Calculated properties

1. additional S atom in a-Ru50Ta50, in one cell, at the highest saddle of the easiest endless path, with nearby atoms Ru 2.30, Ta 2.32, Ta 2.34, Ta 2.41, Ru 2.64, Ta 2.66, Ta 2.89 Å away, without zero-point energy: PBEsol on rescaled r2SCAN geometries (remark: not checked against measurements; for H in metallic glasses such barriers are mostly above the measured ones; a learned potential made the glass) permeation activation energy (per atom, referenced to gas-phase triplet S2) 0.03 eV, diffusion energy barrier 2.14 eV
2. amorphous InGaZnO4, reaction In-O + H2S → In-SH + H-O of one molecule with one In-O bond, at one 2.13 Å bond picked as typical, with the attacked In bonded to 6 O, and the leaving O to 1 Ga and 2 In at angles of 98° and 136° to the bond: PBE0-D3(BJ) on r2SCAN+rVV10 geometries (remark: a learned potential made the glass) calculated gamma-point energy gap of the simulation cell before exposure to the molecule 3.24 eV
3. the aqueous cleavage of the Y-O bond of YCl2(H2O)-OY(OH)2(H2O) (a cluster model of Y2O3) by H3PO4, 3 further explicit waters, etchant at 1 mol/L, a path on which the metal first binds the new group: ωB97M-V/SMD//B3LYP-D4 (remark: this method missed its lab check; includes the metal's uptake of water; the metal may hold too few waters; forms with a further bridge, which can be much lower, were left out) ΔG(separated reactants → Int3, 25 °C) with the bond unbroken and a new metal-bound group other than H₂O -151.3 kJ mol⁻¹, Gibbs free energy of the fourth transition state (Y-O bond cleavage) relative to the separated reactants at 25 °C -147.1 kJ mol⁻¹
4. the reaction SiCl2N(CH3)2* → N(CH3)2* + SiCl2* on Ni/Si-terminated NiSi(010) (axes b < a < c): r2SCAN+rVV10//rev-vdW-DF2 (remark: the same calculation in rev-vdW-DF2 missed its lab check) activation energy from the adsorbed reactant 0.47 eV
5. OH-terminated m-ZrO2(-111) (4.5 bridging OH nm⁻²), surface Zr atom (bonded to 6 O; 1.3 Å below the adsorbate-free surface's top heavy atom) beside intact adsorbed GaMe3, coverage 0.75 per nm²: r2SCAN ΔSCF on r2SCAN+rVV10 geometries (remark: its lab check passed, but had no case like this; a bond of the surface opens; less sure for a transition metal in a compound) initial-state part of BE(Zr 3d5/2) − BE(substrate Zr 3d5/2) 0.32 eV
6. lone Pd adatom at a step of Pt(100) whose edge runs along a close-packed row: PBEsol E_step − E_terrace (adatom at the lower step edge) -0.154 eV
7. cubic calcium difluoride, rhodium substitutional on calcium (Rh_Ca): G₀W₀@r2SCAN + r2SCAN relaxation energies (remark: less sure for a partly filled d or f shell; a charge may not be stable; an unsure finite-size correction; the host's gap may be too narrow; not converged with the cell's size; not checked against measurements) E(3−/5−) - E_VBM 11.28 eV
8. otherwise unpassivated AlSb(110) surface, reaction AsH2C(CH3)3(g) + CH3* → AsHC(CH3)3* + CH4(g) (exchange with a surface group; the molecule's H atom bonds to the surface group's C atom, and the rest of the molecule stays on the surface) at a surface Al atom, a neighbouring Sb bears H, 1.61 nm² cell: transition-state theory on ωB97M-V//r2SCAN+rVV10 (remark: not checked against measurements) log10 of the rate constant in s⁻¹ from the adsorbed state at 400 °C 1.5, log10 of the rate constant in s⁻¹ from the adsorbed state at 550 °C 3.5, log10 of the rate constant in s⁻¹ from the adsorbed state at 700 °C 4.9